At the DFT (PBEsol) level, ScAuPb5 in P4/mmm shows a near-Fermi-level density of states (DOS, window half-width ≈ 0.2 eV) of 0.597 states/eV per atom. According to hybrid DFT (HSE06), Pb2NbTaO6 in P4/mmm (at 12 GPa) has a near-Fermi-level density of states (DOS, window half-width ≈ 0.2 eV) of 0.266 states/eV per atom. According to DFT (PBEsol), Ti3Pd3Si2Ge in P-6, no. 174 has a near-Fermi-level density of states (DOS, window half-width ≈ 0.2 eV) of 0.540 states/eV per atom. According to MGGAC, the titanium tantalum carbide Ti2TaC in P6_3/mmc, no. 194 (under 20 GPa pressure) has a near-Fermi-level density of states (DOS, window half-width ≈ 0.2 eV) of 0.738 states/eV per atom. When unstrained SrRuO3 (perovskite, Pnma) is measured, the ordered moment is 1.4 μB (for Ru, neutron diffraction). According to DFT (PBEsol), SRO in Imma, no. 74 (-2% isotropic strain within the (010) plane) has a near-Fermi-level density of states (DOS, window half-width ≈ 0.2 eV) of 0.571 states/eV per atom, a spin polarization around the Fermi energy of -11.51 %, a maximum atom-resolved spin moment of 1.088 Bohr magnetons, a strain-induced change in total energy of 12.31 meV/atom and an avg. in-plane stress (+ = tension) of -7.857 GPa. At the DFT (r2SCAN) level, cobalt diselenide in C2/m, no. 12 (under 9 GPa pressure) shows a near-Fermi-level density of states (DOS, window half-width ≈ 0.2 eV) of 0.259 states/eV per atom. According to SCAN+rVV10, the tin selenide Sn4Se5 in I4/m, no. 87 (+4.5% shear deformation between [100] and [001]) has a near-Fermi-level density of states (DOS, window half-width ≈ 0.2 eV) of 0.470 states/eV per atom. According to hybrid DFT (HSE06), the barium indium silicide BaIn6Si2 in P4/mmm, no. 123 has a near-Fermi-level density of states (DOS, window half-width ≈ 0.2 eV) of 0.431 states/eV per atom. At the hybrid DFT (HSE06) level, PdIn in C2/m shows a near-Fermi-level density of states (DOS, window half-width ≈ 0.2 eV) of 0.301 states/eV per atom, a G_Hill of 43.90 GPa, an aggregate Young's modulus Y (VRH) of 116.7 GPa, an energy per atom referenced to the CsCl-type structure of 22.51 meV/atom, a ν (Hill average) of 0.329 and a longitudinal acoustic velocity (polycrystalline average) of 4.189 km/s. According to r2SCAN+D3(BJ), FePtSe in P-3m1 has a near-Fermi-level density of states (DOS, window half-width ≈ 0.2 eV) of 0.606 states/eV per atom, a spin polarization around the Fermi energy of 3.36 % and a maximum atom-resolved spin moment of 2.818 Bohr magnetons. According to DFT (r2SCAN), Hf2Ir2Zn intermetallic in P4/mbm, no. 127 (lattice parameters set to Hf2Co2Zn values) has a near-Fermi-level density of states (DOS, window half-width ≈ 0.2 eV) of 0.586 states/eV per atom. According to AM05, Li8In intermetallic in I4/mmm, no. 139 (lattice parameters set to Li8Ag values) (remark: doubtful: the k-mesh, or the interpolation on it, may be too coarse) has a near-Fermi-level density of states (DOS, window half-width ≈ 0.2 eV) of 0.389 states/eV per atom. At the WC level, the barium cobalt platinum nitride Ba2CoPtN in P4/mmm, no. 123 (lattice parameters set to Ca2CoPtN values) shows a near-Fermi-level density of states (DOS, window half-width ≈ 0.2 eV) of 0.355 states/eV per atom. According to DFT-LDA, the platinum vanadium sulfide Pt2VS6 in C2/m, no. 12 (lattice parameters set to Pt2TaS6 values) has a near-Fermi-level density of states (DOS, window half-width ≈ 0.2 eV) of 0.495 states/eV per atom, a spin polarization around the Fermi energy of 94.27 % and a maximum atom-resolved spin moment of 1.088 Bohr magnetons. At the OFR2 level, Mn3Co5 in Pmm2 (+4.5% biaxial strain in the (001) plane) (remark: doubtful) shows a near-Fermi-level density of states (DOS, window half-width ≈ 0.2 eV) of 1.256 states/eV per atom, a spin polarization around the Fermi energy of 0.71 % and a maximum atom-resolved spin moment of 2.139 Bohr magnetons. According to DFT (PBEsol), the gadolinium nickel phosphide GdNi2P2 in I4/mmm, no. 139 has a near-Fermi-level density of states (DOS, window half-width ≈ 0.2 eV) of 0.339 states/eV per atom, a spin polarization around the Fermi energy of -2.50 % and a maximum atom-resolved spin moment of 6.750 Bohr magnetons.